Calculated properties

Sc impurity at the Σ17 (410)/[001] symmetric tilt boundary of fcc Cu, substitutional solute on the Cu site, 1.26 atoms nm⁻²
functional: DFT (r2SCAN)
minimum Sc–Cu separation: 2.71 Å
q_Bader(Sc solute): 1.63 e
change in grain boundary normal expansion with respect to the clean boundary: 0.07 Å